Simulation summary

tetragonal Ba-Ga-Al compound BaGa3Al (I4mm)
functional: DFT-LDA
calculated energy gap: 0.0 eV

trigonal cesium rubidium bromide (CsRb2Br3) (P-3m1)
functional: HSE06 hybrid DFT
calculated energy gap: 5.4 eV

tetragonal SrMg2NSb (P4/mmm)
functional: r2SCAN meta-GGA
density ρ: 4.395 g/cm^3
average nearest-neighbour interatomic distance: 2.490 Å
average distance from Sr to its 2 nearest neighbors: 2.560 Å
average distance from Mg to its 2 nearest neighbors: 2.240 Å

tetragonal Cs2Li4BrCl5 (I-42m)
functional: GGA-PBEsol
static εr: 6